Formula, Case, Method, Calculated bandgap energy [eV]
rhombohedral MoS2, "atomically thin sheet, 4-layer stack", non-SCC DFTB+LJ (tight binding), 1.9